r²SCAN predicts that one impact of a neutral 25 eV Ar atom on bare non-crystalline InGaZnO₄ (normal incidence, impact line 1.57 Å from a Ga atom 1.9 Å below the top and 1.76 Å from an O atom 2.2 Å below the top, slab at 0 K) (remark: not checked against measurements; one trajectory, not a mean; a learned potential made the glass) has a net reaction energy of the Ar impact, relaxed slab with Ar and all ejecta at rest, against the untouched slab and free projectile of 1.92 eV.
RPBE on r2SCAN geometries predicts that one impact of a neutral 25 eV Kr atom on restructured form of amorphous SiO₂ with F (normal incidence, impact line 0.56 Å from a F atom 1.4 Å below the top and 0.92 Å from a Si atom 2.3 Å below the top, slab at 0 K) (remark: not checked against measurements; the slab is thin for this impact; one trajectory, not a mean; a learned potential made the glass) has a net energy change of the relaxed slab plus any departed species at rest, relative to the pristine slab and the free projectile of 3.70 eV.
r²SCAN predicts that one impact of a neutral 50 eV Ar atom on pristine copper (111) surface (θ = 0°, trajectory passing 1.39 Å from one outermost Cu and 1.43 Å from a second outermost Cu, substrate at 0 K) (remark: not checked against measurements; a longer run might end differently; one trajectory, not a mean) has a net energy change of the relaxed slab plus any departed species at rest, relative to the pristine slab and the free projectile of 2.02 eV.